compound, symmetry, method, mean distance from Al to its 10 nearest neighbours [Å]
ScTaAlGaSi2, C2, PBE, 2.826